When Cs5RbBr6 (P2/m) is calculated with WC (remark: doubtful), the hole effective mass m_h* harmonically averaged over directions is 1.196 m0.
We ran rev-vdW-DF2 on orthorhombic HfSnS4 (Cmmm, No. 65) (+1.5% uniaxial strain along [100]) and found that its average DOS within approximately ±0.2 eV of the Fermi level is 0.069 states/eV per atom.